CuAlTe$_{2}$ (space group Pm), pressurized to 1.5 GPa by HSE06+D3 (remark: doubtful) => volume 25 Å3/atom